Relaxed structures from a DFT study of randomly placed As atoms on Ru sites in Ru (P63/mmc); 3.1 per 100 lattice sites

They can include metastable forms, forms that only their symmetry keeps from distorting, and reference structures, such as a clean host or a free molecule. Many lattices were held, and may come from another functional. Learned potentials proposed many of the starting structures, and made any amorphous part.

A periodic cell (6 As and 186 Ru atoms), relaxed in PBEsol with the lattice free:
192
Lattice="5.3749 -9.3157 -8.5006 10.7474 0.0039 8.4948 -5.3721 -9.303 8.4885" pbc="T T T"
Ru 5.365 -10.875 -5.368
Ru 4.034 -8.537 -5.316
Ru 6.727 -8.535 -5.346
As 6.714 -10.206 -3.298
Ru 5.361 -12.461 -3.197
Ru 2.689 -12.414 -3.206
Ru 3.994 -10.081 -3.196
Ru 9.423 -10.066 -3.177
Ru 2.688 -7.758 -3.21
Ru 5.37 -7.764 -3.207
Ru 8.065 -7.748 -3.192
Ru 4.047 -5.461 -3.208
Ru 2.694 -15.509 -1.084
Ru 1.344 -13.195 -1.072
Ru 4.038 -13.168 -1.057
Ru 6.719 -13.185 -1.073
Ru 2.685 -10.869 -1.067
Ru 5.368 -10.859 -1.064
Ru 10.744 -10.859 -1.074
Ru 1.372 -8.535 -1.101
Ru 3.988 -8.53 -1.072
Ru 9.437 -8.541 -1.053
Ru 12.076 -8.525 -1.063
Ru 2.719 -6.231 -1.071
Ru 5.374 -6.169 -1.062
Ru 8.076 -6.154 -1.051
As 1.342 -3.873 -1.065
Ru 4.077 -3.905 -1.085
Ru 8.073 -10.869 -1.044
As 6.726 -8.423 -0.938
Ru -0.002 -17.064 1.048
Ru 2.695 -17.059 1.038
Ru 4.03 -14.735 1.047
Ru 0.005 -12.419 1.05
Ru 5.379 -3.102 1.039
Ru 1.351 -14.742 1.063
Ru 6.719 -14.738 1.051
Ru 2.68 -12.397 1.056
Ru 5.376 -12.411 1.064
Ru 8.06 -12.412 1.061
Ru 10.742 -12.409 1.06
Ru 1.351 -10.117 1.059
Ru 4.036 -10.087 1.054
Ru 6.718 -10.094 1.089
Ru 9.406 -10.088 1.053
Ru 12.087 -10.084 1.062
Ru 14.768 -10.078 1.054
As 0.004 -7.766 1.068
Ru 2.712 -7.753 1.074
Ru 10.753 -7.762 1.07
Ru 13.44 -7.758 1.051
Ru 5.337 -7.744 1.111
Ru 8.085 -7.735 1.109
Ru 1.373 -5.42 1.069
Ru 4.032 -5.432 1.064
Ru 6.727 -5.435 1.064
Ru 9.413 -5.43 1.059
Ru -0.016 -3.112 1.076
Ru 2.69 -3.121 1.064
Ru 1.344 -0.77 1.068
Ru 9.42 -3.883 3.148
Ru 2.689 -1.576 3.147
Ru 4.023 -17.797 3.176
Ru 0.006 -15.513 3.164
Ru 2.695 -15.526 3.165
Ru 5.377 -15.506 3.179
Ru 8.052 -15.526 3.176
Ru -1.339 -13.191 3.173
Ru 1.35 -13.186 3.175
Ru 4.03 -13.189 3.177
Ru 6.721 -13.182 3.165
Ru 9.404 -13.187 3.181
Ru 12.086 -13.187 3.185
Ru 0.003 -10.865 3.189
Ru 2.691 -10.859 3.183
Ru 5.369 -10.862 3.188
Ru 8.07 -10.86 3.189
Ru 10.748 -10.858 3.175
Ru 13.431 -10.865 3.17
Ru -1.351 -8.533 3.2
Ru 1.348 -8.537 3.212
Ru 4.027 -8.543 3.204
Ru 6.715 -8.535 3.171
Ru 9.417 -8.542 3.193
Ru 12.093 -8.537 3.177
Ru -0.003 -6.203 3.213
Ru 2.7 -6.195 3.192
Ru 5.371 -6.199 3.198
Ru 8.055 -6.188 3.201
Ru 10.751 -6.214 3.174
Ru 13.438 -6.208 3.178
Ru -1.357 -3.88 3.184
Ru 1.341 -3.881 3.162
Ru 4.016 -3.907 3.183
Ru 6.745 -3.913 3.164
As 5.357 -1.544 3.156
Ru 5.388 -17.069 5.297
Ru 8.068 -17.062 5.305
Ru 1.35 -14.742 5.289
Ru 4.022 -14.748 5.292
Ru 6.723 -14.729 5.301
Ru 9.403 -14.734 5.297
Ru 12.092 -14.741 5.302
Ru -2.687 -12.408 5.285
Ru 0.008 -12.405 5.286
Ru 2.691 -12.408 5.312
Ru 5.372 -12.409 5.3
Ru 8.064 -12.412 5.302
Ru 10.745 -12.411 5.304
Ru -1.335 -10.088 5.297
Ru 1.346 -10.09 5.308
Ru 4.035 -10.089 5.298
Ru 6.713 -10.089 5.304
Ru 9.405 -10.09 5.299
Ru 12.109 -10.095 5.299
Ru -0.007 -7.759 5.297
Ru 2.689 -7.757 5.316
Ru 8.06 -7.764 5.296
Ru -2.688 -7.743 5.299
Ru 5.378 -7.743 5.312
Ru 10.744 -7.747 5.32
Ru 6.71 -5.469 5.311
Ru 9.41 -5.465 5.301
Ru -1.343 -5.413 5.312
Ru 1.34 -5.433 5.316
Ru 4.024 -5.418 5.317
Ru 12.089 -5.436 5.27
Ru 2.71 -3.154 5.305
Ru 5.335 -3.094 5.333
As 8.081 -3.099 5.309
Ru 10.776 -3.081 5.294
Ru 6.677 -0.736 5.334
Ru 9.419 -17.848 7.431
Ru 5.375 -15.513 7.419
Ru 8.067 -15.507 7.421
Ru 10.748 -15.51 7.419
Ru 1.331 -13.178 7.417
Ru 4.032 -13.193 7.418
Ru 6.724 -13.183 7.431
Ru 9.406 -13.187 7.417
Ru 0.001 -10.853 7.439
Ru 2.697 -10.855 7.424
Ru 5.376 -10.857 7.434
Ru 8.063 -10.858 7.423
Ru 10.747 -10.862 7.421
Ru -2.679 -10.824 7.413
Ru -4.03 -8.52 7.43
Ru -1.35 -8.538 7.42
Ru 1.344 -8.522 7.419
Ru 4.033 -8.529 7.434
Ru 6.711 -8.536 7.415
Ru 9.404 -8.523 7.405
Ru -0.002 -6.201 7.436
Ru 2.684 -6.204 7.429
Ru 5.362 -6.204 7.438
Ru 8.055 -6.21 7.432
Ru 10.72 -6.219 7.424
Ru 4.015 -3.859 7.449
Ru 9.372 -3.895 7.435
Ru 10.739 -1.509 7.433
Ru 6.723 -3.887 7.454
Ru 8.06 -1.537 7.456
Ru 6.724 -14.735 9.543
Ru 9.403 -14.737 9.548
Ru 5.381 -12.406 9.535
Ru 8.074 -12.391 9.547
Ru -1.344 -10.068 9.515
Ru 1.353 -10.071 9.527
Ru 4.035 -10.076 9.539
Ru 9.4 -10.112 9.542
Ru -0.002 -7.742 9.534
Ru 2.691 -7.744 9.545
Ru 8.064 -3.112 9.535
Ru 2.696 -12.408 9.558
Ru 6.722 -10.083 9.562
Ru 5.391 -7.754 9.554
Ru 8.022 -7.743 9.556
Ru 4.023 -5.423 9.557
Ru 6.708 -5.427 9.563
Ru 9.369 -5.411 9.558
Ru 2.73 -10.855 11.648
Ru 6.731 -13.181 11.681
Ru 8.065 -10.858 11.67
Ru 5.36 -10.849 11.665
Ru 1.354 -8.488 11.664
Ru 4.03 -8.519 11.665
Ru 6.716 -8.528 11.674
Ru 5.373 -6.198 11.683
Ru 8.053 -6.199 11.676
Ru 6.718 -10.073 13.796
Ru 4.055 -10.049 13.791
Ru 5.365 -7.762 13.793

A periodic cell (6 As and 186 Ru atoms), relaxed in PBEsol with the lattice free:
192
Lattice="-8.0604 9.3063 -4.2558 -2.689 4.6427 12.7488 10.7483 9.3036 -0.0083" pbc="T T T"
Ru -6.721 8.523 -3.193
Ru -5.372 10.85 -3.183
Ru -2.694 10.865 -3.2
Ru -4.02 13.132 -3.182
Ru -1.349 13.187 -3.187
Ru -0.019 15.491 -3.2
Ru 2.686 15.512 -3.197
Ru 1.349 17.83 -3.211
Ru -4.031 5.423 -1.078
Ru -1.35 5.425 -1.065
Ru 1.347 5.429 -1.058
Ru -5.377 7.748 -1.056
Ru -0.055 7.739 -1.056
Ru -2.679 7.758 -1.079
As 2.545 7.831 -1.075
Ru -6.717 10.084 -1.077
Ru -4.036 10.078 -1.071
Ru -1.347 10.073 -1.066
Ru 1.319 10.136 -1.079
Ru 4.019 10.061 -1.094
Ru 6.723 10.075 -1.079
Ru -5.374 12.398 -1.056
Ru -2.686 12.398 -1.058
Ru -0.008 12.392 -1.071
Ru 2.681 12.401 -1.075
Ru 5.365 12.385 -1.059
Ru 8.067 12.402 -1.09
Ru -1.34 14.723 -1.065
Ru 1.343 14.729 -1.086
Ru 4.026 14.734 -1.094
Ru 2.683 17.048 -1.091
Ru -0.005 17.059 -1.113
Ru 5.411 6.199 1.045
Ru -6.748 8.525 1.019
Ru -4.035 8.527 1.032
Ru 4.012 8.494 1.042
Ru 2.679 10.836 1.039
Ru 5.351 10.813 1.014
Ru 8.064 10.853 1.043
Ru 4.021 13.181 1.012
Ru 6.714 13.171 1.019
Ru 0.005 15.471 1.043
Ru 2.684 15.501 1.037
Ru 5.37 15.489 1.015
Ru 1.364 17.842 1.038
Ru -0.001 1.561 1.053
Ru 1.334 3.825 1.076
Ru -1.342 3.874 1.06
Ru -2.676 6.197 1.057
Ru -0.038 6.21 1.067
Ru -1.358 8.528 1.069
Ru 1.299 8.547 1.089
Ru 6.719 8.532 1.068
Ru 0 10.838 1.066
Ru -8.062 10.852 1.055
Ru -5.372 10.852 1.062
Ru -2.696 10.85 1.058
Ru -6.721 13.171 1.072
Ru -4.023 13.182 1.074
Ru -1.345 13.176 1.056
Ru 1.326 13.194 1.05
Ru -2.681 15.48 1.063
As -1.354 17.823 1.062
As 2.683 6.066 1.198
Ru 5.358 7.752 3.146
Ru 6.745 10.063 3.148
Ru -0.021 3.092 3.193
Ru -4.01 5.438 3.187
Ru -1.346 5.424 3.2
Ru 1.319 5.406 3.242
Ru 4.046 5.399 3.236
Ru -2.666 7.73 3.196
Ru -0.026 7.748 3.2
As -5.375 7.76 3.17
Ru 2.683 7.763 3.216
Ru 3.992 10.044 3.174
Ru -6.719 10.111 3.185
Ru -4.026 10.107 3.188
Ru -1.354 10.074 3.184
Ru 1.335 10.088 3.195
Ru 9.403 10.078 3.171
Ru -8.05 12.387 3.197
Ru -5.374 12.404 3.179
Ru -2.692 12.387 3.188
Ru 0.016 12.405 3.184
Ru 2.663 12.401 3.164
As 5.381 12.384 3.151
Ru 8.084 12.406 3.17
Ru -4.025 14.732 3.187
Ru -1.347 14.726 3.184
Ru 1.345 14.723 3.175
Ru 4.011 14.745 3.176
Ru -2.688 17.046 3.201
Ru 2.667 17.034 3.172
Ru 0.027 17.06 3.201
Ru 1.354 19.378 3.173
Ru -1.349 3.858 5.328
Ru -2.683 6.204 5.322
Ru -0.01 6.202 5.335
Ru 2.683 6.199 5.309
Ru -4.022 8.531 5.347
Ru -1.343 8.528 5.318
Ru 1.353 8.526 5.32
Ru 4 8.524 5.313
Ru -0.005 10.848 5.31
Ru 2.685 10.839 5.285
Ru -8.061 10.855 5.311
Ru -5.369 10.857 5.313
Ru -2.685 10.854 5.322
Ru 5.346 10.856 5.316
Ru 8.089 10.869 5.305
Ru -9.399 13.181 5.313
Ru -6.715 13.181 5.31
Ru -4.035 13.18 5.309
Ru -1.345 13.183 5.295
Ru 1.345 13.176 5.313
Ru 4.045 13.168 5.316
Ru 6.728 13.175 5.329
Ru -5.369 15.503 5.296
Ru -2.689 15.5 5.314
Ru -0.009 15.506 5.293
Ru 2.694 15.51 5.286
Ru 5.378 15.502 5.331
Ru -4.035 17.844 5.312
Ru -1.338 17.83 5.286
Ru 1.35 17.837 5.302
Ru 4.037 17.837 5.322
Ru 0.012 20.157 5.297
Ru -1.341 5.427 7.445
Ru 1.34 5.428 7.444
Ru 2.687 7.748 7.437
Ru -5.37 7.751 7.421
Ru -2.68 7.752 7.45
Ru 0.002 7.751 7.449
Ru -6.715 10.084 7.433
Ru -4.028 10.082 7.446
Ru -1.344 10.084 7.429
Ru 1.342 10.082 7.44
Ru 4.035 10.07 7.43
Ru -8.06 12.405 7.444
Ru -5.38 12.403 7.432
Ru -2.694 12.398 7.418
Ru -0.01 12.402 7.395
Ru 2.714 12.388 7.385
Ru 5.383 12.4 7.405
Ru 8.071 12.405 7.442
Ru -6.713 14.724 7.43
Ru -4.033 14.729 7.43
Ru -1.345 14.733 7.411
Ru 4.032 14.733 7.421
Ru 6.732 14.729 7.441
Ru 1.351 14.758 7.372
Ru -5.385 17.07 7.425
Ru -2.686 17.052 7.421
Ru -0.001 17.057 7.412
Ru 2.692 17.059 7.43
Ru -1.336 19.383 7.426
Ru 1.342 19.381 7.412
Ru 0.008 21.704 7.418
Ru 6.721 10.083 7.463
As 1.463 13.241 9.415
Ru 0.013 10.86 9.549
Ru -4.016 13.177 9.542
Ru -1.379 13.2 9.523
Ru 4.082 13.187 9.549
Ru -2.699 15.502 9.544
Ru -0.032 15.529 9.545
Ru 2.727 15.534 9.533
Ru 5.382 15.503 9.548
Ru -1.333 17.81 9.537
Ru 1.337 17.82 9.546
Ru 4.026 17.82 9.546
Ru -2.677 6.203 9.564
Ru 0 6.197 9.572
Ru -4.029 8.525 9.562
Ru -1.328 8.546 9.557
Ru 1.344 8.518 9.556
Ru -8.061 10.848 9.559
Ru -5.381 10.849 9.554
Ru 2.704 10.812 9.55
Ru -2.676 10.854 9.568
Ru 5.37 10.857 9.552
Ru -6.719 13.169 9.558
Ru 6.71 13.171 9.558
Ru -1.344 5.42 11.686
Ru 0 7.749 11.689
Ru -2.677 7.76 11.679
Ru 1.364 10.058 11.663
Ru 4.049 10.065 11.681
Ru 2.716 12.382 11.688
Ru 5.356 12.394 11.676
Ru 6.723 14.725 11.689

A periodic cell (6 As and 186 Ru atoms), relaxed in PBEsol with the lattice free:
192
Lattice="1.3397 -2.332 12.7392 -12.0923 -6.9813 0.0064 6.72 -11.6351 -4.2441" pbc="T T T"
Ru -5.373 -17.064 -3.193
Ru -2.682 -17.063 -3.175
Ru 1.35 -14.757 -3.169
Ru -4.027 -14.734 -3.172
Ru -1.348 -14.737 -3.182
Ru -0.003 -12.404 -3.202
Ru 2.685 -12.403 -3.201
Ru 5.386 -12.403 -3.204
Ru 4.032 -10.076 -3.168
Ru -4.028 -17.845 -1.059
Ru -5.373 -15.518 -1.057
Ru -2.691 -15.509 -1.066
Ru 0 -15.541 -1.073
Ru -6.713 -13.18 -1.056
Ru -4.029 -13.184 -1.056
Ru -1.332 -13.181 -1.067
Ru 1.293 -13.185 -1.091
As 4.053 -13.196 -1.094
Ru -8.057 -10.861 -1.051
Ru -5.368 -10.856 -1.056
Ru -0.006 -10.86 -1.073
Ru -2.693 -10.85 -1.06
Ru 2.665 -10.816 -1.095
Ru 5.388 -10.814 -1.065
Ru -6.716 -8.532 -1.059
Ru -4.03 -8.537 -1.081
Ru -1.321 -8.537 -1.11
Ru 1.357 -8.541 -1.075
Ru 4.04 -8.516 -1.09
Ru -2.68 -6.177 -1.105
Ru 0.006 -6.198 -1.077
Ru 2.689 -6.197 -1.067
Ru 1.346 -3.876 -1.058
As -2.594 -7.69 0.947
Ru -1.304 -5.396 1.046
Ru -2.687 -3.111 1.037
Ru -2.702 -17.063 1.065
Ru -5.34 -17.046 1.058
Ru -6.691 -14.715 1.071
Ru -4.01 -14.738 1.071
Ru -1.365 -14.728 1.065
As 1.351 -14.715 1.091
Ru 5.402 -12.459 1.086
Ru -8.06 -12.416 1.066
Ru -5.375 -12.407 1.066
Ru -2.688 -12.414 1.061
Ru -0.038 -12.368 1.064
Ru 2.714 -12.427 1.067
Ru -9.403 -10.079 1.065
Ru -6.716 -10.081 1.068
Ru -4.024 -10.087 1.066
Ru -1.31 -10.137 1.069
Ru 1.309 -10.069 1.063
As 4.024 -10.1 1.089
Ru -10.739 -7.765 1.08
Ru -8.043 -7.762 1.06
Ru -5.385 -7.75 1.065
Ru 0.04 -7.738 1.052
Ru 2.655 -7.735 1.059
Ru -6.729 -5.429 1.056
Ru -4.056 -5.403 1.053
Ru 1.36 -5.443 1.06
Ru 0 -3.11 1.055
Ru -4.031 -17.838 3.171
Ru -1.345 -17.843 3.198
Ru -5.373 -15.511 3.193
Ru -2.689 -15.516 3.193
Ru -0.01 -15.523 3.217
Ru 2.686 -15.524 3.205
Ru -6.715 -13.181 3.196
Ru -4.03 -13.188 3.199
Ru -1.359 -13.178 3.199
Ru 1.34 -13.179 3.214
Ru 4.035 -13.192 3.175
Ru 6.721 -13.188 3.177
Ru -8.067 -10.869 3.19
Ru -5.41 -10.896 3.197
Ru -2.663 -10.889 3.197
Ru -0.003 -10.863 3.2
Ru 2.68 -10.869 3.208
Ru 5.378 -10.861 3.203
Ru -6.764 -8.552 3.198
Ru -9.41 -8.536 3.193
Ru -1.343 -8.546 3.197
Ru 1.321 -8.531 3.198
Ru 4.027 -8.521 3.203
Ru -8.062 -6.21 3.198
Ru -5.387 -6.157 3.184
Ru -2.691 -6.206 3.182
Ru -0.013 -6.198 3.183
Ru 2.689 -6.211 3.191
Ru -4.06 -3.9 3.182
Ru -1.324 -3.928 3.186
Ru 1.344 -3.879 3.196
Ru 0.033 -1.569 3.174
As -4.134 -8.605 3.306
As -4.023 -19.396 5.317
Ru 0 -17.068 5.323
Ru -5.401 -17.047 5.323
Ru -2.666 -17.044 5.323
Ru -6.712 -14.757 5.32
Ru -1.357 -14.755 5.322
Ru -4.037 -14.746 5.319
Ru 1.338 -14.739 5.292
Ru 4.033 -14.74 5.308
Ru -8.067 -12.42 5.315
Ru -5.381 -12.417 5.325
Ru -2.686 -12.416 5.322
Ru -0.008 -12.414 5.32
Ru 2.708 -12.419 5.313
Ru 5.334 -12.408 5.323
Ru -9.404 -10.094 5.314
Ru -6.726 -10.096 5.322
Ru -1.348 -10.088 5.322
Ru 1.332 -10.088 5.315
Ru 4.023 -10.083 5.287
Ru -10.746 -7.766 5.335
Ru 0.001 -7.76 5.312
Ru 2.678 -7.76 5.314
Ru -8.06 -7.745 5.317
Ru -2.696 -7.741 5.338
Ru -6.731 -5.465 5.325
Ru -4.025 -5.475 5.32
Ru -1.341 -5.444 5.315
Ru 1.343 -5.44 5.307
Ru -2.638 -3.11 5.333
Ru -0.022 -3.096 5.304
Ru -4.042 -10.122 5.361
Ru -5.403 -7.759 5.358
Ru -1.343 -17.843 7.444
Ru -5.379 -15.511 7.437
Ru -0.001 -15.517 7.444
Ru 2.681 -15.518 7.43
Ru -6.722 -13.192 7.445
Ru -4.035 -13.192 7.439
Ru -1.345 -13.196 7.433
Ru 1.344 -13.192 7.426
Ru 4.026 -13.187 7.42
Ru -8.062 -10.869 7.437
Ru -2.679 -10.871 7.45
Ru -0.005 -10.861 7.437
Ru 2.689 -10.864 7.435
Ru 5.368 -10.867 7.436
Ru -9.4 -8.547 7.418
Ru -6.726 -8.541 7.449
Ru -4.034 -8.537 7.437
Ru -1.345 -8.542 7.434
Ru 1.342 -8.54 7.431
Ru 4.027 -8.532 7.428
Ru -5.379 -6.205 7.449
Ru -2.688 -6.207 7.438
Ru -0.002 -6.213 7.411
Ru 2.683 -6.209 7.432
Ru 1.341 -3.889 7.422
Ru -4.036 -17.839 7.473
Ru -2.689 -15.512 7.45
Ru 6.713 -13.188 7.453
Ru -5.385 -10.871 7.453
Ru -1.343 -3.892 7.451
Ru -0.004 -12.424 9.542
Ru 2.677 -12.412 9.549
Ru 1.353 -10.081 9.545
Ru 4.029 -10.08 9.532
Ru -2.7 -7.755 9.542
Ru 0.002 -7.756 9.543
Ru -0.01 -3.145 9.548
Ru -5.377 -17.061 9.563
Ru -6.72 -14.741 9.568
Ru -4.033 -14.742 9.556
Ru -1.347 -14.741 9.568
Ru -8.069 -12.402 9.562
Ru -5.373 -12.418 9.579
Ru -2.689 -12.42 9.559
Ru -9.401 -10.126 9.564
Ru -6.724 -10.088 9.556
Ru -4.032 -10.086 9.558
Ru -1.347 -10.084 9.561
Ru -8.038 -7.751 9.567
Ru -5.393 -7.76 9.56
Ru 2.685 -7.762 9.552
Ru -4.03 -5.44 9.569
Ru -1.34 -5.42 9.558
Ru 1.341 -5.435 9.555
Ru -8.059 -10.863 11.684
Ru -9.401 -8.543 11.711
Ru -6.718 -8.541 11.687
Ru -4.034 -8.533 11.682
Ru -5.373 -6.204 11.68
Ru -2.695 -6.207 11.674
Ru 0.007 -6.203 11.664
Ru -1.347 -3.882 11.706
Ru 1.351 -3.886 11.674
